Computed values

m-HfO2, complex formed by interstitial O and H at an interstitial site, spin magnetic moments of 1 and 0 μB in charge states -2 and -3, respectively, metastable in charge state -3 | HISS (remark: one charge is never the lowest (negative U); the pair isn't bound at some charges; the host also self-traps holes; such values missed their lab check) | vertical luminescence energy for valence-band hole capture, initial defect charge -3: 1.26 eV